Calculated properties

[DFT (PBEsol)] CaSnN2 (#129) (remark: doubtful): directionally averaged hole effective mass (harmonic mean) = 0.648 m₀
[rVV10] Ba2TlSbO6 (I4/m) (remark: doubtful): directionally averaged hole effective mass (harmonic mean) = 1.490 m₀
[r²SCAN+rVV10] Cs2V2Br5Cl (#38) (remark: not the ground state; doubtful): directionally averaged hole effective mass (harmonic mean) = 2.764 m₀
[r2SCAN meta-GGA] FrK3F4 (#65) (remark: doubtful): directionally averaged hole effective mass (harmonic mean) = 2.668 m₀
[r2SCAN meta-GGA] ScGa5N6 (#156): directionally averaged hole effective mass (harmonic mean) = 0.587 m₀
[r2SCAN meta-GGA] Ga2AlAs3 (#20): directionally averaged hole effective mass (harmonic mean) = 0.173 m₀
[r2SCAN meta-GGA] MgGeAs2 (Pna21): directionally averaged hole effective mass (harmonic mean) = 0.250 m₀, maximum zone-centre phonon frequency ω_max of the modelled cell = 296.1 cm^-1
[PBEsol+D3(BJ)] CaZn7O8 (#156): directionally averaged hole effective mass (harmonic mean) = 0.619 m₀
[DFT (PBEsol)] AgBC4PN3 (#160): directionally averaged hole effective mass (harmonic mean) = 2.165 m₀, Hill shear modulus = 4.35 GPa, isotropic Young's modulus in the Voigt–Reuss–Hill (VRH) scheme = 12.61 GPa, maximum zone-centre phonon frequency ω_max of the modelled cell = 2267 cm^-1, VRH Poisson's ratio = 0.450, vL (polycrystal) = 4.882 km s⁻¹
[r2SCAN meta-GGA] SnHfSiGeO7 (P1) (remark: doubtful): directionally averaged hole effective mass (harmonic mean) = 2.045 m₀
[WC] SrCaRuH6 (#216) (remark: doubtful): directionally averaged hole effective mass (harmonic mean) = 8.731 m₀
[r2SCAN meta-GGA] CaCdSn2O6 (#44) (remark: doubtful): directionally averaged hole effective mass (harmonic mean) = 1.982 m₀
[AM05] CdHg2Zn2S5 (#160): directionally averaged hole effective mass (harmonic mean) = 0.209 m₀
[DFT-LDA] YIn2AlN4 (#82) (remark: doubtful): directionally averaged hole effective mass (harmonic mean) = 2.142 m₀
[r²SCAN+D3(BJ)] K2Lu4TaNbO12 (#8) (remark: doubtful): directionally averaged hole effective mass (harmonic mean) = 1.990 m₀
[r2SCAN meta-GGA] BaAsBS4 (C2/m) (remark: doubtful): directionally averaged hole effective mass (harmonic mean) = 1.477 m₀
[DFT (PBEsol)] RbCsS (#216) (remark: doubtful): directionally averaged hole effective mass (harmonic mean) = 2.118 m₀
[N12] Al5PAsSb3 (Imm2): directionally averaged hole effective mass (harmonic mean) = 0.216 m₀
[r2SCAN meta-GGA] Na2MnSnTe4 (#81) (remark: doubtful: it relaxed to a cell whose proportions differ from the given one's by over 8%): directionally averaged hole effective mass (harmonic mean) = 1.380 m₀, Hill shear modulus = 5.09 GPa, isotropic Young's modulus in the Voigt–Reuss–Hill (VRH) scheme = 14.04 GPa, maximum zone-centre phonon frequency ω_max of the modelled cell = 204.2 cm^-1, maximum local spin moment = 4.467 μB, VRH Poisson's ratio = 0.379
[r2SCAN meta-GGA] CaBi2S4 (#63): directionally averaged hole effective mass (harmonic mean) = 0.632 m₀
[DFT-LDA] Ga4PAsSb2 (#25) (remark: doubtful: the gap is so narrow that the bands may be inverted): directionally averaged hole effective mass (harmonic mean) = 0.049 m₀
[mBJ] half-Heusler TiIrAs (F-43m): directionally averaged hole effective mass (harmonic mean) = 0.459 m₀
[r2SCAN meta-GGA] CsK2Au3 (P4/mmm) (remark: doubtful: the gap is so narrow that the bands may be inverted): directionally averaged hole effective mass (harmonic mean) = 0.153 m₀
[r2SCAN meta-GGA] MgHg3S4 (C2/m): directionally averaged hole effective mass (harmonic mean) = 0.459 m₀